With r2SCAN meta-GGA, we obtain for K₂PtU₃O₁₂ (potassium platinum uranium oxide) (R3̄m, no. 166) a nearest neighbours (Pt–O) of 1.98 Å, a nearest neighbours (U–O) of 2.00 Å and a nearest neighbours (K–O) of 3.14 Å.
With r2SCAN meta-GGA, we obtain for LiBH4 (Pnma) a nearest neighbours (B–H) of 1.22 Å and a nearest neighbours (Li–H) of 1.97 Å.